Computed values

With r2SCAN with spin–orbit coupling, we obtain for electrons as charge carriers in Ba2Ca2As2O (I4/mmm, tetragonal) (remark: The undoped crystal's own electrons and holes change the coefficient by 10 μV/K or more up to 10¹⁸ per cm³ at 900 K, and the second set's often at heavier doping and lower temperature too. Those values hang on the gap, and on giving electrons and holes the same relaxation time. r2SCAN usually makes a gap too narrow. HSE06 gives these bands a gap of 0.97 eV) a Seebeck coefficient S at T = 900 K and doping concentration 1e+18 cm⁻³ of -376 μV K⁻¹, a Seebeck coefficient S at T = 900 K and doping concentration 1e+19 cm⁻³ of -310 μV K⁻¹ and a Seebeck coefficient S at T = 900 K and doping concentration 1e+20 cm⁻³ of -141 μV K⁻¹. With r2SCAN with spin–orbit coupling, we obtain for electrons in Tl2TeBr6 (P4/mnc) a Seebeck coefficient S at T = 900 K and doping concentration 1e+18 cm⁻³ of -674 μV K⁻¹, a Seebeck coefficient S at T = 900 K and doping concentration 1e+19 cm⁻³ of -476 μV K⁻¹, a Seebeck coefficient S at T = 900 K and doping concentration 1e+20 cm⁻³ of -282 μV K⁻¹ and a Seebeck coefficient S at T = 900 K and doping concentration 1e+21 cm⁻³ of -103 μV K⁻¹. Calculations on electrons in BaZrO3 (R-3c) with r2SCAN with spin–orbit coupling yield a Seebeck coefficient S at T = 900 K and doping concentration 1e+18 cm⁻³ of -697 μV K⁻¹, a Seebeck coefficient S at T = 900 K and doping concentration 1e+19 cm⁻³ of -499 μV K⁻¹, a Seebeck coefficient S at T = 900 K and doping concentration 1e+20 cm⁻³ of -305 μV K⁻¹ and a Seebeck coefficient S at T = 900 K and doping concentration 1e+21 cm⁻³ of -136 μV K⁻¹. Calculations on holes in KC3O5N4H (P-1) with r2SCAN with spin–orbit coupling (remark: The holes are so heavy that they may hop rather than move in bands, which the calculation assumes) yield a Seebeck coefficient S at T = 900 K and doping concentration 1e+18 cm⁻³ of 837 μV K⁻¹, a Seebeck coefficient S at T = 900 K and doping concentration 1e+19 cm⁻³ of 638 μV K⁻¹, a Seebeck coefficient S at T = 900 K and doping concentration 1e+20 cm⁻³ of 440 μV K⁻¹ and a Seebeck coefficient S at T = 900 K and doping concentration 1e+21 cm⁻³ of 239 μV K⁻¹. Calculations on electrons in YScO3 (Ibca) with HSE06 with spin–orbit coupling yield a Seebeck coefficient S at T = 900 K and doping concentration 1e+18 cm⁻³ of -609 μV K⁻¹, a Seebeck coefficient S at T = 900 K and doping concentration 1e+19 cm⁻³ of -412 μV K⁻¹, a Seebeck coefficient S at T = 900 K and doping concentration 1e+20 cm⁻³ of -224 μV K⁻¹ and a Seebeck coefficient S at T = 900 K and doping concentration 1e+21 cm⁻³ of -84 μV K⁻¹. With r2SCAN with spin–orbit coupling, we obtain for electrons as charge carriers in antimony tritelluride (P-3m1, trigonal) (remark: The undoped crystal's own electrons and holes change the coefficient by 10 μV/K or more up to 10¹⁸ per cm³ at 300 K, up to 10¹⁹ at 600 K and up to 10²⁰ at 900 K, and the second set's often at heavier doping and lower temperature too. Those values hang on the gap, and on giving electrons and holes the same relaxation time. r2SCAN usually makes a gap too narrow. HSE06 gives these bands a gap of 0.16 eV) a Seebeck coefficient S at T = 900 K and doping concentration 1e+18 cm⁻³ of -5 μV K⁻¹, a Seebeck coefficient S at T = 900 K and doping concentration 1e+19 cm⁻³ of -60 μV K⁻¹, a Seebeck coefficient S at T = 900 K and doping concentration 1e+20 cm⁻³ of -173 μV K⁻¹ and a Seebeck coefficient S at T = 900 K and doping concentration 1e+21 cm⁻³ of -125 μV K⁻¹. With r2SCAN with spin–orbit coupling, we obtain for electrons as charge carriers in ABW-type LiZnPO4·H2O a Seebeck coefficient S at T = 900 K and doping concentration 1e+18 cm⁻³ of -557 μV K⁻¹, a Seebeck coefficient S at T = 900 K and doping concentration 1e+19 cm⁻³ of -360 μV K⁻¹ and a Seebeck coefficient S at T = 900 K and doping concentration 1e+20 cm⁻³ of -175 μV K⁻¹. Calculations on p-type conduction in CuCd2InS4 (I-42m, tetragonal) with HSE06 with spin–orbit coupling yield a Seebeck coefficient S at T = 900 K and doping concentration 1e+18 cm⁻³ of 756 μV K⁻¹, a Seebeck coefficient S at T = 900 K and doping concentration 1e+19 cm⁻³ of 558 μV K⁻¹, a Seebeck coefficient S at T = 900 K and doping concentration 1e+20 cm⁻³ of 361 μV K⁻¹ and a Seebeck coefficient S at T = 900 K and doping concentration 1e+21 cm⁻³ of 172 μV K⁻¹.